crystal; symmetry; system; theory; remark; result
Co(0001) (clean surface); -; "reaction [C4H9S]* + HfCl4 → Cl* + [C4H9S]HfCl3 at a full inhibitor layer of butanethiol (bound by BuSH → C4H9S* + ½ H2; 6.1 per nm²), less one molecule per cell,, 1.47 nm² surface unit cell, gas-phase pressure of 10 Pa"; transition-state theory on rev-vdW-DF2//r²SCAN+rVV10; "not checked against measurements; from a constrained structure, not a true saddle; the products lie above the transition state; the top may be a constrained point on the way into the layer; with estimated vibrations"; "kB T² d ln k/dT for the reaction from the adsorbed state at 250 °C 0.83 eV; log10 of the forward rate constant from the adsorbed state (s⁻¹) at 250 °C 5.6; log10 of the reactive sticking coefficient at 250 °C -11.3"
amorphous In-Ga-Zn oxide (In:Ga:Zn = 3:2:1); -; "O atom (bonded to 2 In and 2 Ga; 3.61 Å from the defect) at interstitial H (charge +1; as a hydroxyl; nearest metals Zn at 2.4 Å, Ga at 2.5 Å, In at 2.6 Å, In at 2.9 Å and Ga at 3.0 Å)"; HSE06 on r²SCAN geometries; "such values missed their lab check; a learned potential made the glass"; electric quadrupole coupling constant C_Q of the O-17 nucleus -2.80 MHz
polar Pca2₁ phase of Hf₀.₅Zr₀.₅O₂ with 6.25 cat.% In and 6.25 cat.% Ta; -; zero external stress, random alloy modelled by one Hf₁₄Zr₁₄In₂Ta₂O₆₄ SQS; r²SCAN+rVV10; -; "cell volume normalized per cation site 33.44 Å3; mean anion polar displacement (fluorite reference) 0.285 Å"
In-Ga-Zn oxide (amorphous, 1:3:6 metal atomic ratio); -; "Zn atom (bonded to 4 O; 3.31 Å from the defect) at an O vacancy holding one H (charge +1; as H on metal; the missing O was bonded to 2 Ga and 2 Zn; nearest metals Ga at 1.9 Å, Zn at 2.1 Å, Zn at 2.5 Å, Ga at 3.0 Å and Zn at 3.1 Å)"; HSE06 on r²SCAN geometries; "such values missed their lab check; a learned potential made the glass"; ⁶⁷Zn C_Q 25.5 MHz
gaseous Ru(OAc)3; -; name: tris(acetato)ruthenium; r²SCAN-D4//ωB97X-D3(BJ); not checked against measurements; "vertical ionization energy 7.82 eV; IE_ad 7.60 eV; EA_vert 1.28 eV; EA (adiabatic) 1.52 eV; anion vertical detachment energy 1.78 eV"
gaseous SiCl2(thf); -; name: dichloro(tetrahydrofuran)silicon; ωB97M-V without VV10//ωB97X-D3(BJ); -; net dipole moment 6.35 D
180° (010) wall between ferroelectric domains of Pca21 orthorhombic HfO₂; -; tetragonal pattern, in-register polar layers, +1% biaxial strain perpendicular to the polar axis; DFT (r2SCAN); not checked against measurements; "domain wall formation energy (DWE) 335.4 mJ/m²; areal energy barrier for the whole domain wall to move by one step, oxygen not leaving its cation tetrahedron 98.8 mJ/m²; polarisation change across the wall, with oxygen remaining in its cation tetrahedron 96.6 μC/cm2"
3C-silicon carbide; F-43m; chlorine substitutional on carbon, most stable geometry for each charge state; DFT (r2SCAN); not checked against measurements; "ΔV_rel (q = +1, EF = EV) 11.2 Å3; defect relaxation volume in charge state +1 at EF = E_CBM 10.7 Å3; dΔE_f/dε for (001) in-plane biaxial strain (positive in tension), q = +1, εF = 0 at the VBM -214 meV/%; dE^f/dε under [110] uniaxial tension, charge state +1, EF = EV -114 meV/%"
Cl on O's site in amorphous InGaZnO4 (cooled at 270 K/ps); -; at an O site originally bonded to Ga at 1.84 Å, Zn at 2.05 Å, In at 2.14 Å, Zn at 2.18 Å; HSE06 (relaxed in HSE06); "a learned potential made the glass; not checked against measurements; one site in one model"; (-/+) thermodynamic transition level below the conduction band edge -0.41 eV
MoSi2; I4/mmm; C11b structure, in compression along [100], other stresses relaxed; DFT (r2SCAN); past the first instability in r2SCAN; "length of the most stretched Si–Si bond at 12% compressive strain 2.655 Å; length of the most stretched Si–Si bond at 14% compressive strain 2.676 Å; length of the most stretched Si–Si bond at 15.1% compressive strain 2.690 Å; length of the most stretched Si–Si bond at 16% compressive strain 2.701 Å; length of the most stretched Si–Si bond at 16.2% compressive strain 2.574 Å; length of the most stretched Si–Si bond at 16.5% compressive strain 2.562 Å"
gaseous Nb(SH)4⁻; -; triplet, anion of: tetrakis(sulfanyl)niobium; r²SCAN-D4//ωB97X-D3(BJ); "the singlet is spin-contaminated, so the true gap may differ much; a ground state's spin is unsure"; singlet–triplet electronic energy gap (ES − ET) 0.02 eV
Cu(111) (clean surface); -; "reaction Ru(EtCp)2 → C14H17Ru* + H* (by C-H scission; Ru(EtCp)2 = bis(ethylcyclopentadienyl)ruthenium) at a full inhibitor layer of methanesulfonic acid (bound by MeSO3H → CH3SO3* + ½ H2; 5.4 per nm²), less one molecule per cell,, slab cell with a surface area of 1.48 nm²"; r²SCAN+rVV10; "the inhibitors move aside, over an unknown barrier; the reference layer relaxed to a lower form"; "r‡(C–H) for the reacting atoms 1.82 Å; r‡(H–Cu) for the reacting atoms 1.72 Å; r‡(C–Cu) for the reacting atoms 2.61 Å"
the reaction Ru(EtCp)2* → Ru(cyclo[C(CH2CH3)CCHCHCH])(EtCp)* + H* on Ru(10-15); -; -; optB88-vdW//rev-vdW-DF2; this method puts whole depositions too far uphill; reaction energy E_rxn, non-interacting separate adsorbates -2.32 eV
magnesium in place of an ruthenium atom in amorphous Ru₅₀Ta₅₀; -; site-averaged; DFT (r2SCAN); "not checked against measurements; a learned potential made the glass; only 2 sites gave a value"; formation energy of the substitutional atom, bulk Mg and Ru references 1.01 eV
neutral B atom interacting with a neutral Sn atom in vacuum; -; lowest-energy state found, zero impact parameter, as a function of c.m. collision energy; scalar-relativistic CCSD(T); not checked against measurements; "minimum interatomic separation R_min in a collision at 1 eV 1.633 Å; minimum interatomic separation R_min in a collision at 3 eV 1.536 Å; minimum interatomic separation R_min in a collision at 10 eV 1.348 Å; minimum interatomic separation R_min in a collision at 30 eV 1.107 Å; minimum interatomic separation R_min in a collision at 100 eV 0.829 Å; minimum interatomic separation R_min in a collision at 300 eV 0.613 Å"
5-atom Ta nucleus on a W(110) substrate; -; most stable 3D or vertical isomer; r²SCAN+rVV10; -; "shortest Ta-Ta distance in the cluster 2.46 Å; distance to the nearest surface W atom 2.48 Å; total Bader charge of the cluster 1.13 e; total Hirshfeld spin moment of the cluster 0.0 Bohr magnetons; adhesion energy relative to the free cluster frozen in its supported geometry (positive = bound) 20.91 eV"
SiHCl₃/δ-Ni₂Si(100) (Ni-terminated, axes b < a < c); -; -; rev-vdW-DF2; "this method missed its lab check; some starts fell apart, so it may be short-lived"; "adsorption energy (negative values indicate binding) -1.57 eV; E_form (ref. HCl(g), SiH₄(g), H₂(g)) -3.99 eV"
an isolated pair of neutral Sr and Sn atoms; -; lowest electronic state found; scalar-relativistic r²SCAN; -; "excitation energy from the lowest to the next electron configuration found at 1.8 Å 0.72 eV; excitation energy from the lowest to the next electron configuration found at 2 Å 0.32 eV; excitation energy from the lowest to the next electron configuration found at 2.2 Å 0.21 eV; excitation energy from the lowest to the next electron configuration found at 2.4 Å 0.06 eV; excitation energy from the lowest to the next electron configuration found at 2.6 Å 0.38 eV; excitation energy from the lowest to the next electron configuration found at 2.8 Å 0.39 eV"
bcc niobium; -; niobium-vacancy-assisted migration of niobium-site silver, path: the lowest for long-range travel; RPBE; -; diffusion barrier 0.61 eV
a 5-atom Ru cluster on monolayer 1T-HfS2; -; lowest form found, unreacted with the surface; r²SCAN+rVV10; "this method missed its lab check; a larger cell may hold a lower, longer shape; rests on an intact structure that is metastable against reacting with the surface"; "island binding energy per atom with respect to well-separated adatoms (> 0 if bound) 0.08 eV; energy required to detach a single atom from the cluster onto the bare surface as an isolated adatom -0.20 eV; E/atom above the bulk metal 2.05 eV; binding energy per atom relative to free atoms (positive = bound) 4.62 eV"
CHCCHCO adsorbed on Rh(111); -; -; rev-vdW-DF2; -; "shortest adsorbate-to-substrate C–Rh bond distance 1.97 Å; shortest adsorbate-to-substrate O–Rh bond distance 2.15 Å; d_C–H of the adsorbed species 1.10 Å; longest carbon-carbon bond length in the adsorbate 1.46 Å; d_C–O of the adsorbed species 1.29 Å"
amorphous In-Zn mixed oxide with a molar In-to-Zn ratio of 5:1; -; "Zn atom (neighbours O at 1.93, 1.94, 2.02 and 2.04 Å; nearest metal In at 3.08 Å), non-defective cell, melt-quench realization 1"; LAK ΔSCF on r²SCAN geometries; "not checked against measurements; a learned potential made the glass"; Zn 2p BE shift vs. mean Zn BE of the defect-free film 0.14 eV
zinc-blende aluminum antimonide; -; phosphorus substitutional on antimony, electrically neutral, 1x10^20 defects/cc; HSE06 (partly with r²SCAN force constants) + T-matrix and Boltzmann transport; the same calculation in r2SCAN missed its lab check; "⟨τph-def⁻¹⟩ at 0.5 THz 0.038 ns⁻¹; ⟨τph-def⁻¹⟩ at 1 THz 0.66 ns⁻¹; ⟨τph-def⁻¹⟩ at 1.5 THz 4.6 ns⁻¹; ⟨τph-def⁻¹⟩ at 2 THz 22 ns⁻¹; ⟨τph-def⁻¹⟩ at 3 THz 81 ns⁻¹"
barium-doped Hf₀.₅Zr₀.₅O₂, monoclinic P21/c polymorph, 6.25% cation-site substitution, 3.12% of O sites vacant as compensation; -; in-plane lattice fixed to the polar phase's (111) plane at +2% biaxial strain, most stable orientation of this phase, one Hf₁₅Zr₁₅Ba₂O₆₂ special quasirandom structure; DFT (r2SCAN); not checked against measurements; "smallest pseudocubic lattice constant 4.993 Å; intermediate pseudocubic lattice constant 5.190 Å; longest pseudocubic axis 5.356 Å"